PBEsol run on orthorhombic CsRbPt3S4 in Fmm2 finished: average distance between Rb and its 17 nearest neighbours = 3.773 angstrom